| compound | case | functional | remark | result |
|---|---|---|---|---|
| Al-substituted R3m InGaZnO4 (Zn-site fraction 4%, dopant density 4.9×10²⁰ cm⁻³) | crystal with Ga and Zn in separate layers, periodic array of neutral dopants, at the undoped r2SCAN lattice, no spin-orbit coupling | TASK on r²SCAN geometries | the same calculation in HSE06 missed its lab check | rigid-band blue shift of the absorption edge of the undoped host at the same electron density 0.721 eV; optical mass for the same number of electrons added to the frozen bands of the undoped host 0.369 m₀; rigid-band unscreened plasma energy of the pristine host at equal electron density 1.35 eV |
| tetragonal (P42/nmc) HfO2 with Ta on 12.5% of the cation sites and compensating vacancies on 3.12% of the cation sites | stress-free, one quasi-random Hf27Ta4O64 cell | DFT-PBEsol | not checked against measurements; the tetragonal cell is distorted, and is tetragonal only on average | shortest lattice parameter of the pseudocubic cell 5.037 Å; pseudocubic lattice parameter b_pc, with a_pc ≤ b_pc ≤ c_pc 5.051 Å; largest pseudocubic lattice parameter 5.180 Å |